DFT results

HSE gives NaLi2Cu3O6 [C2/m, #12] a volume per atom of 10.1 Å³/atom. r²SCAN gives CaMgCu2As2 [R-3m, #166] a volume per atom of 18.9 Å³/atom. r²SCAN gives Rb2CuAuC4 [P-3m1, #164] a volume per atom of 31.6 Å³/atom. GGA-PBE gives Ce2CuAs4 [I-4m2, #119] a volume per atom of 21.5 Å³/atom. r2SCAN+rVV10 gives LiBePS4 [I-4, #82] a volume per atom of 18.8 Å³/atom. HSE gives Ba2MgP2 [Cmc2_1, #36] a volume per atom of 30.4 Å³/atom. r2SCAN+U gives ZnFeO3 [R3, #146] a volume per atom of 10.0 Å³/atom. r²SCAN predicts that Cu2ZrS3 [P-3m1, #164] has a volume per atom of 18.6 Å³/atom. r2SCAN+U predicts that Ag3Mo2F20 [P4/m, #83] has a volume per atom of 22.7 Å³/atom. GGA-PBE gives Mn4Mo3O13 [I-42m, #121] a volume per atom of 16.6 Å³/atom. GGA-PBE gives MnCoRhSi [F-43m] a volume per atom of 12.4 Å³/atom. r²SCAN predicts that double perovskite La2CuIrO6 [P2_1/c, #14] has a volume per atom of 12.6 Å³/atom.